DFT results

## cubic gallium monoarsenide, As–Be defect pair (As_Ga–Be_Ga), charge 0, spin 1/2, about Cs symmetry, nucleus: As with 1 Be at 2.29 Å, 2 Ga at 2.47 Å and 1 As at 2.54 Å, 4.31 Å from the atom with the most spin
DD-PBE0 on HSE06 geometries results
remark: the isotropic part lacks core polarization
⁷⁵As isotropic hfcc: 83.3 MHz
⁷⁵As anisotropic HFCC (A∥ − A_iso)/2: 58.2 MHz